Calculated properties

Crystal, Case, Method, Remark, ²H C_Q [MHz], Quadrupolar asymmetry
low-density non-crystalline InGaZnO4 (mass density 5.24 g/cm³), "H atom (of a hydroxyl; nearest O at 1.005 and 1.68 Å; its O has Ga at 1.88 Å (which has 4 O), Zn at 1.93 Å (4 O)) at interstitial H (charge +1; as a hydroxyl; nearest metals Ga at 2.5 Å, Zn at 2.5 Å, Zn at 2.9 Å, In at 3.1 Å and In at 3.4 Å)", LAK on r2SCAN geometries, "such values missed their lab check, which had only other elements; a learned potential made the glass", 0.181, 0.14
amorphous oxide of In and Zn in the atomic ratio 1:1, "H atom (neighbours Zn at 1.68 Å (which has 4 O), In at 1.79 Å (4 O); nearest O at 2.44 and 2.51 Å) at interstitial H (charge -1; as H on metal; nearest metals Zn at 1.7 Å, In at 1.8 Å, Zn at 2.7 Å, Zn at 2.8 Å and Zn at 2.8 Å)", r2SCAN meta-GGA, "such values missed their lab check, which had only other elements; a learned potential made the glass; usually not the lowest form at this charge", 0.094, 0.08